{"formula": "a-Si2N2O surface with 1.7 NH2 nm⁻², 3.4 OH nm⁻² and 3.4 NH nm⁻²", "case": "reaction O-H* + MoOCl4 → O-MoOCl3* + HCl, lateral cell area: 1.18 nm²", "xc": "optB88-vdW//r2SCAN+rVV10", "remark": "r2SCAN+rVV10 missed its lab check on barriers; its edge-sharing tetrahedra may be unusually reactive; one patch of a glass that a learned potential made; the slab has a lower form", "activation barrier from the adsorbed state [eV]": 0.42, "ΔE_TS (vs. separated reactants) [eV]": -0.79}